DFT results

* CaCoTi2O6 (R3): r2SCAN+U lowest optical phonon frequency ω$_{opt}$(Γ) 164 cm^-1